With SevenNet-l3i5 (machine-learned potential), we obtain for cubic Pb$_2$TiSnO$_6$ (Fm$\bar{3}$m) a bulk modulus of 161 GPa.

Calculations on cubic GeSnO$_3$ (Pm$\bar{3}$m) with SevenNet-l3i5 (machine-learned potential) yield a bulk modulus of 173 GPa.

With MACE-MPA-0 (machine-learned potential), we obtain for orthorhombic Fe$_2$GaB$_2$ (Cmmm) a bulk modulus of 180 GPa.

With MACE-MPA-0 (machine-learned potential), we obtain for orthorhombic Hf$_3$NbO$_8$ (Cmmm) a bulk modulus of 266 GPa.

Calculations on LiAs (P4/mmm) with PBEsol yield a bulk modulus of 58 GPa.

With MACE-MPA-0+D3(BJ) (machine-learned potential), we obtain for Li2NiH4 (I4/mmm) (on the lattice of Li2PdH4) a bulk modulus of 20 GPa.

With MACE-MPA-0 (machine-learned potential), we obtain for monoclinic Pt$_2$MgCoO$_4$ (P2/m) a bulk modulus of 130 GPa.

Calculations on tetragonal FeGa$_2$Te$_4$ (P$\bar{4}$2m) with SevenNet-0 (machine-learned potential) (remark: not the ground state) yield a bulk modulus of 25 GPa.